Computed values

With DFT-r2SCAN, we obtain for silica (No. 206) a ρ of 2.64 g cm⁻³, an energy relative to competing phases of 21 meV atom⁻¹ and a cohesive energy of 6.45 eV per atom. As measured, SiO2 (amorphous, fused quartz glass) has a density of 2.2 g/cm³ (293 K). As measured, SiO2 (phase not stated) has a cohesive energy of 6.25 eV per atom (from heats of formation and atomization).

With DFT-r2SCAN, we obtain for Ga5Os8Hf5 (No. 65) a ρ of 16.23 g cm⁻³, a cohesive energy of 6.67 eV per atom and a DOS(E_F) of 0.24 per eV per atom.

With DFT-r2SCAN, we obtain for Zr7Hf2N10 (No. 166) a ρ of 8.19 g cm⁻³, a cohesive energy of 7.14 eV per atom and a DOS(E_F) of 0.243 per eV per atom.

Calculations on MgLiOF (No. 129) with DFT-r2SCAN yield a ρ of 3.14 g cm⁻³, an energy relative to competing phases of 18 meV atom⁻¹ and a cohesive energy of 4.81 eV per atom.

Calculations on CdTa2C (No. 166) with DFT-r2SCAN yield a ρ of 13.07 g cm⁻³, a cohesive energy of 6.59 eV per atom and a DOS(E_F) of 0.419 per eV per atom.

Calculations on Hf12Al4C9 (P-3m1) with DFT-r2SCAN yield a ρ of 11.05 g cm⁻³, a cohesive energy of 7.30 eV per atom and a DOS(E_F) of 0.161 per eV per atom.

Calculations on ordered Mg0.2Hg0.8Se0.2S0.8 (No. 1) with r2SCAN+rVV10 yield a ρ of 6.71 g cm⁻³ and a cohesive energy of 2.45 eV per atom.

Calculations on Zn2Ca4Sr2As2Se5 (No. 166) with r2SCAN+rVV10 yield a ρ of 4.46 g cm⁻³, an energy relative to competing phases of 8 meV atom⁻¹ and a cohesive energy of 4.21 eV per atom.